When the Si–N complex (Si$_{Al}$–N$_{i}$) in AlN (aluminum nitride) (charge +1, spin 1/2, about Cs symmetry, nucleus: Al with 5 N at 1.85 to 2.20 Å, 2.2 Å from the atom with the most spin, mean of 2 alike) is calculated with r2SCAN on HSE06 geometries (remark: the isotropic part lacks core polarization), the ²⁷Al isotropic hyperfine coupling constant is 14.2 MHz and the axial part b of the aluminum-27 hyperfine interaction (A∥ = A$_{iso}$ + 2b) is 2.74 MHz.
When the Mg–vacancy complex (Mg$_{Al}$–V$_{Al}$) in theta-alumina (charge -1, spin 3/2, on the Al site with 4 O at a mean 1.77 Å and the Al site with 6 O at a mean 1.93 Å, about Cs symmetry, nucleus: Al with 6 O at 1.85 to 1.95 Å, part of the defect, 3.6 Å from the atom with the most spin) is calculated with HSE06 (remark: the ground state is unsure; the isotropic part lacks core polarization), the ²⁷Al isotropic hyperfine coupling constant is -3.61 MHz and the axial part b of the aluminum-27 hyperfine interaction (A∥ = A$_{iso}$ + 2b) is -0.26 MHz.